DFT results

[dielectric-dependent range-separated hybrid r²SCAN] N adsorbed on free-standing single-layer WSi2N4 (remark: a charge is only barely stable): most stable charge state for E_F at midgap = -1 e, highest thermodynamically stable charge state = 1 e, lowest thermodynamically stable charge state = -2 e